crystal, space group, system, method, result
monoclinic lanthanum zinc titanate, "P21/c, no. 14", n-type carriers, r2SCAN with spin–orbit coupling, Seebeck coefficient at 300 K (doping 1e+18 per cm³) -705 μV/K; Seebeck coefficient at 300 K (doping 1e+19 per cm³) -507 μV/K; Seebeck coefficient at 300 K (doping 1e+20 per cm³) -312 μV/K; Seebeck coefficient at 300 K (doping 1e+21 per cm³) -141 μV/K
hexagonal Co3Mg2O8, "P63mc, no. 186", at a temperature of 600 K, r2SCAN+U, frequency below which heat is carried (50%) 90 cm-1; frequency below which heat is carried (90%) 213 cm-1